Computed values

LiCu2AsS4 (I-42m) / DFT-PBEsol / lowest zone-center optical phonon frequency (negative if imaginary): 72.87 1/cm